DFT results

Crystal, Case, Method, Length of the new P-Si bond in the product [Å], Length of the new H-Si bond in the product [Å]
otherwise H-covered Si(001)-2×1 with rebonded SB steps, "reaction PH3(g) → PH2* + H* (dissociative adsorption) at the two atoms of the upper terrace's last dimer (bare Si and bare Si), 4.73 nm² cell", r2SCAN+rVV10, 2.27, 1.50